DFT results

Ni2TiAl intermetallic (Fm-3m) was studied in GGA-PBEsol, where its E_form equals -0.64 eV atom⁻¹.

Within mBEEF, Cd2Ni3Si (R-3m) is found to have an E_form of -0.18 eV atom⁻¹.

Within rev-vdW-DF2, PtGeSe (Pca21) is found to have an E_form of -0.54 eV atom⁻¹.

Pb3Ge2Se2Te3 (R3m) was studied in BLYP (remark: doubtful: it includes the strain energy of another functional's geometry), where its E_form equals -0.36 eV atom⁻¹.

CsCdInBr2Cl4 (C2) was studied in TM, where its E_form equals -1.41 eV atom⁻¹.

Within GGA-PBEsol, Sr2Ag2AsPO8 (Amm2) is found to have an E_form of -1.93 eV atom⁻¹.

Within HSE, ZrV4Hf intermetallic (F-43m) is found to have an E_form of 0.11 eV atom⁻¹.

Within MACE-MPA-0 (machine-learned potential), Zr3SiC (Pm-3m) is found to have an E_form of -0.53 eV atom⁻¹.

SrRu2As2 (I4/mmm) was studied in GGA-PBEsol, where its E_form equals -0.67 eV atom⁻¹.

Within AM05, hafnium(IV) selenide (Pca21) (remark: doubtful: it includes the strain energy of another functional's geometry) is found to have an E_form of -1.16 eV atom⁻¹.

Within r2SCAN+D3(BJ)-ATM, yttrium orthoniobate (P2/c) is found to have an E_form of -3.49 eV atom⁻¹.

Within HSE, CaScAu2Ga2 intermetallic (P-3m1) is found to have an E_form of -0.78 eV atom⁻¹.

Within r2SCAN+SOC, Zr4PdLi intermetallic (P4/mmm) is found to have an E_form of -0.19 eV atom⁻¹.

Within rVV10, the vanadium tin platinum selenide VSnPtSe6 (Cm) is found to have an E_form of -0.39 eV atom⁻¹.

Within RPA@r2SCAN, NbAl intermetallic (Cmcm) is found to have an E_form of -0.28 eV atom⁻¹.

Within MACE-MPA-0 (machine-learned potential), the lanthanum platinum antimonide LaPtSb (I41md) is found to have an E_form of -1.16 eV atom⁻¹.